According to SevenNet-0 (machine-learned potential), PtPd5As [P4/mmm] has a bulk modulus of 160 GPa.

At the PET-OMat-S (machine-learned potential) level, YSH [P63/mmc] (-1% biaxial strain in the (11-20) plane) shows a volume of 15.0 Å³/atom.

According to DFT-r2SCAN, trigonal Mg2ZnTe3 [P-3m1] has a volume of 25.4 Å³/atom.

According to optB86b-vdW, LaCoNiAs2 [I-4m2] has an energy of formation of -0.78 eV/atom.

At the DFT-PBEsol level, SnGe3C2 [P3m1] (-0.8% biaxial strain in the (0001) plane) shows a density of states within about 0.2 eV of the Fermi level of 0.178 states/eV per atom, an energy relative to the unstrained cell of 1.468 meV/atom and a mean in-plane stress, positive in tension of -1.667 GPa.

At the DFT-HSE06 level, trigonal CsAlBiH [P3m1] shows a volume of 30.4 Å³/atom.

According to DFT (LDA), tetragonal YCr2Ga2C [P4/mmm] has a net moment of 0.00 μB/atom.

According to DFT-PBEsol, GaBNAs [Pmc21] has a volume of 12.6 Å³/atom.

At the DFT-PBEsol level, trigonal VNbMo4 [P-3m1] (remark: without LO-TO splitting) shows a top optical phonon of 288 cm-1.

According to LAK, cubic MoPt3 [Pm-3m] (at the lattice parameters of CrPt3) has a density of states within about 0.2 eV of the Fermi level of 0.695 states/eV per atom, a mean Fermi velocity of 4.180 10⁵ m/s, a spin polarisation near the Fermi level of 63.80 % and a largest spin moment on one atom of 1.862 μB.

According to r2SCAN+SOC, LiRuBi2O6 [R3] (remark: not the ground state) has a largest spin moment on one atom of 1.946 μB and a largest orbital moment on one atom, in size of 0.022 μB.

According to DFT (LDA), orthorhombic Na2PbI4 [Cmmm] has a computed smallest direct gap of 2.832 eV.

At the PET-OMAD-S (machine-learned potential) level, hexagonal CsAlSi [P-6m2] shows a volume of 31.7 Å³/atom.

According to DFT-r2SCAN, tetragonal Ag2MnPbSe4 [I-42m] has a lowest optical phonon at the zone centre (negative if imaginary) of 35.96 cm⁻¹.

According to DFT-PBEsol, tetragonal RbClF [I4/mmm] has a shear modulus (Hill average) of 9.11 GPa, a Young's modulus (Hill average) of 23.98 GPa, an elastic constant C11 of 33.60 GPa, an elastic constant C12 of 15.74 GPa and an elastic constant C13 of 10.02 GPa.

At the rev-vdW-DF2 level, rhombohedral BaPdInAl [R3m] shows a density of states within about 0.2 eV of the Fermi level of 0.876 states/eV per atom and a mean Fermi velocity of 3.794 10⁵ m/s.